## CCl4 (I-42m)
SevenNet-l3i5+D3(BJ) (machine-learned potential) results
frequency of the lowest Γ-point optical mode (negative values denote imaginary frequencies): 45.28 1/cm

## Al3Cu2Tb (P6/mmm)
HSE06 results
theoretical band gap E_g: 0.00 eV